Computed values

At the r2SCAN+D4 level, HfGe16Si15S48 (P1) shows a B0 of 19 GPa.
According to RPBE, a (10-11) slab of Chevrel-phase Mo3Se4 has a work function Φ of 5.10 eV.